Computed values

According to PET-MAD-S 1.6 (machine-learned potential), MgCdZn3S5 (R3m) has a formation energy per atom of -1.09 eV per atom.